{"formula": "Sn3S4Se2", "sg": "Cm", "case": "sheet, 1 layer", "xc": "PBE+D3(BJ)", "mean distance to the closest neighbouring atom [Å]": 2.614, "thickness t measured between outermost atomic centres [Å]": 3.133, "lattice parameter a [Å]": 3.719, "b [Å]": 19.30}
{"formula": "Hf3P2 (010)", "sg": "Pnma, orthorhombic", "case": "5.3 Å film", "xc": "PBEsol", "mean distance to the closest neighbouring atom [Å]": 2.570, "slab thickness between the outermost nuclei [Å]": 3.890, "shortest nearest-neighbor distance [Å]": 2.550}
{"formula": "Cu2GeSe4 (101)", "sg": "I-42m, tetragonal", "case": "14.3 Å film", "xc": "PBEsol", "mean distance to the closest neighbouring atom [Å]": 2.327, "slab thickness between the outermost nuclei [Å]": 13.29, "shortest nearest-neighbor distance [Å]": 2.260}
{"formula": "Ni2GeSi (010)", "sg": "P21/m, monoclinic", "case": "5.1 Å film", "xc": "PBE", "mean distance to the closest neighbouring atom [Å]": 2.283, "slab thickness between the outermost nuclei [Å]": 3.464, "shortest nearest-neighbor distance [Å]": 2.253}
{"formula": "hafnium titanate (HfTiO4)", "sg": "P21/m, monoclinic", "case": "(010) surface plane, 7.7 Å film", "xc": "PBEsol", "mean distance to the closest neighbouring atom [Å]": 1.852, "slab thickness between the outermost nuclei [Å]": 6.204, "shortest nearest-neighbor distance [Å]": 1.796}
{"formula": "CdYRbAs2 (010)", "sg": "Cmc21, orthorhombic", "case": "22.5 Å film", "xc": "PBEsol", "mean distance to the closest neighbouring atom [Å]": 2.838, "slab thickness between the outermost nuclei [Å]": 21.18, "shortest nearest-neighbor distance [Å]": 2.616}
{"formula": "MnPtAs", "sg": "F-43m", "case": "(110) surface, 8.4 Å film", "xc": "PBEsol", "mean distance to the closest neighbouring atom [Å]": 2.510, "slab thickness between the outermost nuclei [Å]": 6.448, "shortest nearest-neighbor distance [Å]": 2.461}
{"formula": "NiCoSi4 (101)", "sg": "P4/mmm, tetragonal", "case": "9.2 Å film", "xc": "PBEsol", "mean distance to the closest neighbouring atom [Å]": 2.288, "slab thickness between the outermost nuclei [Å]": 7.616, "shortest nearest-neighbor distance [Å]": 2.261}